Within PBEsol, the (11-20) surface plane of PbSn2Se3 [P-3m1, #164] (4.2 Å film) is found to have a surface energy of 0.25 J/m².

Within r2SCAN+D3(BJ), the (100) surface of D023 ZrAl3 [I4/mmm] (10.0 Å film) is found to have a surface energy of 2.08 J/m².

The (100) surface plane of CrTaO4 [Pmn2_1, #31] (6.1 Å film) was studied in PBEsol, where its surface energy equals 1.17 J/m².

The (001) surface plane of orthorhombic MnP [Pnma, #62] (5.9 Å film) was studied in CHGNet 0.3.0 (machine-learned potential), where its surface energy equals 0.97 J/m².

Within MACE-MPA-0 (machine-learned potential), the (100) surface plane of AuCuBi [P4/nmm, #129] (6.3 Å film) is found to have a surface energy of 0.61 J/m².

The (110) surface plane of ordered Hf0.25Ti0.75 [Pmmm, #47] (9.7 Å film) was studied in PET-MAD-S 1.6 (machine-learned potential) (remark: doubtful: the cells may differ in a second way, such as a distortion that only some of them made, so their differences needn't come from the stated change), where its surface energy equals 1.83 J/m².

Within PET-OMat-S (machine-learned potential), the (001) surface of Ti2CN [Pmmn] (18.1 Å film) is found to have a surface energy of 3.58 J/m².

Within PBEsol, the (11-20) surface plane of ordered AlP0.5As0.5 [P3m1, #156] (5.9 Å film) (remark: doubtful: it includes the strain energy of another functional's geometry) is found to have a surface energy of 0.86 J/m².

Within PBE, the (010) surface plane of orthorhombic MgGeN2 (13.3 Å film) (remark: doubtful: it includes the strain energy of another functional's geometry) is found to have a surface energy of 1.69 J/m².

The (11-20) surface plane of ordered Ga0.5Al0.5P [P3m1, #156] (9.6 Å film) was studied in rSCAN (remark: doubtful: it includes the strain energy of another functional's geometry), where its surface energy equals 0.87 J/m².

The (11-20) surface plane of Zn2PI [P3m1, #156] (8.1 Å film) was studied in PBEsol, where its surface energy equals 0.32 J/m².

The (010) surface plane of RuNiGe2 [Pmc2_1, #26] (18.5 Å film) was studied in r²SCAN (remark: doubtful: it includes the strain energy of another functional's geometry), where its surface energy equals 2.61 J/m².